DFT results

CrDy6S14Si2 in No. 1 was studied in r2SCAN shifted to the HSE06 gap (remark: 4f levels left out), where its theoretical absorption onset relative to the band gap equals 0.15 eV, its direct absorption edge (α = 10 μm⁻¹) equals 4.31 eV, its direct contribution to the absorption coefficient at 589 nm equals 1.8 per μm and its maximum theoretical PV efficiency for a 0.5-micrometer-thick absorber (direct absorption only) equals 21.6 %.
Within r2SCAN+rVV10 shifted to the HSE06 gap, MoS4W in No. 38 is found to have a theoretical absorption onset relative to the band gap of 0.62 eV, a direct absorption edge (α = 10 μm⁻¹) of 2.26 eV, a direct contribution to the absorption coefficient at 589 nm of 0.00 per μm and a maximum theoretical PV efficiency for a 0.5-micrometer-thick absorber (direct absorption only) of 12.7 %.